1. gas-phase dissociative ionization e⁻ + SnCpMe3 → SnCpMe2⁺ + CH3 + 2 e⁻: ωB97M-V//ωB97X-D3(BJ) (remark: not checked against measurements) thermodynamic threshold energy at 0 K 8.83 eV
2. gas-phase dissociative electron attachment e⁻ + B(CH2tBu)Cl2 → B(CH2tBu)Cl + Cl⁻: PBE0-D3(BJ)//ωB97X-D3(BJ) (remark: not checked against measurements) thermodynamic threshold energy at 0 K 1.53 eV
3. the gas-phase dissociative electron attachment e⁻ + VO → V + O⁻: ωB97M-V//ωB97X-D3(BJ) (remark: not checked against measurements; unsure, as CCSD(T) disagrees; a ground state's spin is unsure) thermodynamic threshold energy at 0 K 4.58 eV
4. gas-phase dissociative electron attachment e⁻ + ZnH(NEt2) → Zn(NEt2)⁻ + H: r2SCAN-D4//ωB97X-D3(BJ) (remark: not checked against measurements) thermodynamic threshold energy at 0 K 2.18 eV
5. gas-phase ion-pair formation e⁻ + Ru(allyl)(CO) → Ru(allyl)⁻ + CO⁺ + e⁻: B2GP-PLYP-D3(BJ)//ωB97X-D3(BJ) (remark: not checked against measurements; a ground state's spin is unsure; lacks the spin-orbit correction) thermodynamic threshold energy at 0 K 16.00 eV
6. electron-impact fragmentation of RhF(CO)3 gas into the anion RhF(CO)2⁻ and the cation CO⁺: PBE0-D3(BJ)//ωB97X-D3(BJ) (remark: not checked against measurements) thermodynamic threshold energy at 0 K 13.28 eV
7. process VO2Br(g) + e⁻ → VOBr(g) + O⁺(g) + 2e⁻: B2GP-PLYP-D3(BJ)//ωB97X-D3(BJ) (remark: not checked against measurements) thermodynamic threshold energy at 0 K 19.79 eV
8. formation of the TaFCl2⁺/F⁻ ion pair in electron collisions with free TaF2Cl2 molecules: B2GP-PLYP-D3(BJ)//ωB97X-D3(BJ) (remark: not checked against measurements) thermodynamic threshold energy at 0 K 10.19 eV
9. electron-impact cracking of WO2 gas to WO⁺ + O + 2e⁻: r2SCAN-D4//ωB97X-D3(BJ) (remark: not checked against measurements) thermodynamic threshold energy at 0 K 14.91 eV
10. the gas-phase dissociative electron attachment e⁻ + MoH2 → MoH + H⁻: PBE0-D3(BJ)//ωB97X-D3(BJ) (remark: not checked against measurements) thermodynamic threshold energy at 0 K 1.72 eV
11. EI fragmentation pathway ZnO + e⁻ → Zn⁺ + O + 2e⁻ (gas phase): ωB97M-V//ωB97X-D3(BJ) (remark: not checked against measurements; spin-contaminated; the neutral has a lower form) thermodynamic threshold energy at 0 K 10.54 eV
12. gas-phase dissociative electron attachment e⁻ + GaMe(OH) → Ga(OH) + CH3⁻: CCSD(T)//ωB97X-D3(BJ) (remark: not checked against measurements) thermodynamic threshold energy at 0 K 0.81 eV
13. gas-phase ion-pair formation e⁻ + Co(CO)2(NO)(NCMe) → Co(CO)2(NCMe)⁺ + NO⁻ + e⁻, NCMe: acetonitrile: ωB97M-V//ωB97X-D3(BJ) (remark: not checked against measurements; spin-contaminated) thermodynamic threshold energy at 0 K 7.02 eV
14. gas-phase dissociative ionization e⁻ + Ti(C5Me5)(OMe)2 → Ti(C5Me5)(OMe) + OCH3⁺ (rearranged) + 2 e⁻: PBE0-D3(BJ)//ωB97X-D3(BJ) (remark: not checked against measurements) thermodynamic threshold energy at 0 K 11.69 eV
15. gas-phase ion-pair formation e⁻ + MeSO3H → CH3SO3⁺ (rearranged) + H⁻ + e⁻, parent molecule: methanesulfonic acid: ωB97M-V//ωB97X-D3(BJ) (remark: not checked against measurements) thermodynamic threshold energy at 0 K 12.40 eV
16. gas-phase dissociative electron attachment e⁻ + IrCp(C2Me2)(CO) → Ir(C2Me2)(CO)⁻ + Cp, C2Me2: 2-butyne: B2GP-PLYP-D3(BJ)//ωB97X-D3(BJ) (remark: not checked against measurements) thermodynamic threshold energy at 0 K 2.16 eV
17. gas-phase dissociative ionization e⁻ + SnCl3(OiPr) → SnCl3⁺ + OiPr + 2 e⁻: PBE0-D3(BJ)//ωB97X-D3(BJ) (remark: not checked against measurements) thermodynamic threshold energy at 0 K 11.65 eV
18. the gas-phase dissociative electron attachment e⁻ + SnMe3(O2CH) → SnMe3 + O2CH⁻: PBE0-D3(BJ)//ωB97X-D3(BJ) (remark: not checked against measurements) thermodynamic threshold energy at 0 K 0.74 eV
19. gas-phase ion-pair formation e⁻ + SiMe2I → SiMe2⁺ + I⁻ + e⁻: PBE0-D3(BJ)//ωB97X-D3(BJ) (remark: not checked against measurements) thermodynamic threshold energy at 0 K 7.19 eV
20. electron-impact cracking of CoF2Cl gas to CoFCl⁺ + F + 2e⁻: PBE0-D3(BJ)//ωB97X-D3(BJ) (remark: not checked against measurements) thermodynamic threshold energy at 0 K 13.58 eV
21. the gas-phase dissociative ionization e⁻ + HfCp2F → HfCpF + Cp⁺ + 2 e⁻: PBE0-D3(BJ)//ωB97X-D3(BJ) (remark: not checked against measurements) thermodynamic threshold energy at 0 K 12.71 eV
22. gas-phase dissociative ionization e⁻ + MoCpH → MoH⁺ + Cp + 2 e⁻: B2GP-PLYP-D3(BJ)//ωB97X-D3(BJ) (remark: not checked against measurements; a ground state's spin is unsure) thermodynamic threshold energy at 0 K 10.90 eV
23. dissociative electron ionisation of an isolated ScCl3(CO) molecule into ScCl3⁺, neutral CO and 2 outgoing electrons: B2GP-PLYP-D3(BJ)//ωB97X-D3(BJ) (remark: not checked against measurements) thermodynamic threshold energy at 0 K 11.68 eV
24. the gas-phase dissociative ionization e⁻ + Mo(dmae) → Mo⁺ + dmae + 2 e⁻, dmae: 2-dimethylaminoethoxo: B2GP-PLYP-D3(BJ)//ωB97X-D3(BJ) (remark: not checked against measurements) thermodynamic threshold energy at 0 K 10.51 eV